First-principles data

rev-vdW-DF2 predicts that YSi2 (P6/mmm) has a lowest optical-branch frequency at the BZ center (negative for an imaginary mode) of 124.9 1/cm.